First-principles data

| Formula | Space group | Case | Method | Electron work function [eV] |
|---|---|---|---|---|
| hexagonal VCu2 | No. 191 | (11-20) surface, 8.3 Å slab | DFT (r2SCAN) | 5.02 |